formula  symmetry  theory  Ba 5p electron count per atom (filled states)  Ba 5p-band center vs. EF (occupied states) [eV]  Nb 4d electron count per atom (filled states)  Nb 4d-band center vs. EF (occupied states) [eV]  Te 5s electron count per atom (filled states)  Te 5s-band center vs. EF (occupied states) [eV]
BaNb3Te3  P21/m  r2SCAN+rVV10  6.0  -14.15  4.3  -1.99  1.7  -11.66